First-principles data

compound; symmetry; system; method; remark; result
LaIrZn; P-6m2; -; r²SCAN; -; "electronic density of states near the Fermi level (within about 0.2 eV) 0.475 states/eV per atom; orientationally averaged unscreened plasma frequency 3.382 eV; ωp (basal plane) 3.660 eV; c-axis unscreened plasma energy 2.743 eV; bulk resistivity × MFP, directional mean 22.20 10⁻¹⁶ Ω m²; in-plane ρλ product 19.35 10⁻¹⁶ Ω m²"
hexagonal AsBeK; P-6m2, No. 187; -; r²SCAN; -; E_f -0.5 eV per atom
orthorhombic Fe3Hf2Ru3Sn3Ti; Imm2, No. 44; lattice fixed to that of Hf2TiRu3Fe3Ge3; SevenNet-0 (machine-learned potential); -; softest optical mode frequency at q = 0 (negative if unstable) 50.52 cm⁻¹
tetragonal CuIn2PSe2; I-4m2, No. 119; -; BLYP+SOC; without LO-TO splitting; maximum zone-center phonon frequency (no LO-TO splitting) 279 cm⁻¹
MnTe; Cmc21; +1.6% uniaxial strain along [100]; MACE-MPA-0 (machine-learned potential); -; highest Γ-point phonon frequency of the simulation cell 171.3 cm⁻¹
rhombohedral Bi2O6PbSn; R-3, No. 148; -; GGA-PBEsol; -; "Voigt–Reuss–Hill shear modulus 33.77 GPa; aggregate Young's modulus Y (VRH) 87.23 GPa; second-order elastic constant C11 136.3 GPa; second-order elastic constant C12 77.19 GPa; second-order elastic constant C13 29.20 GPa"
cubic antiperovskite ILi3O; -; -; HSE06+BSE; -; 589 nm refractive index with excitonic contributions included 2.203
tetragonal CuHf4Pd; P4/mmm, No. 123; -; GGA-PBEsol; -; ρ(300 K) 25 micro-ohm cm
GaAlWO6; P-31c; -; r2SCAN+D3(BJ); -; εs 30
rhombohedral AsSn2Te; R-3m, No. 166; -; r²SCAN; -; volume 28 Å³ per atom
BeZn4SeTe4; Imm2; +1.5% biaxial strain in the (100) plane; r²SCAN; without LO-TO splitting; maximum zone-center phonon frequency (no LO-TO splitting) 456 cm⁻¹
WMoO4; Cmmm; -2.25% uniaxial strain along [001], other dimensions held; PBEsol+DMFT; -; "maximum long-time d-shell magnetic moment in the paramagnetic phase 0.163 μB; largest unscreened (instantaneous) d-shell local moment 1.659 μB; quasiparticle mass enhancement 1.143"